At the PBEsol level, the (11-20) facet of SbTiO3 [R3m] (5.6 Å thick film) shows a surface energy per unit area of 0.18 J/m^2.
According to HSE06, the (110) surface of half-Heusler HfPtGe [F-43m] (10.8 Å film) has a conduction band minimum below the vacuum level of 4.13 eV.